With r2SCAN+rVV10, we obtain for C2Cl4N3P (Cmcm, #63) (-1% strain applied along the [001] axis) a volume of 19 Å³ per atom.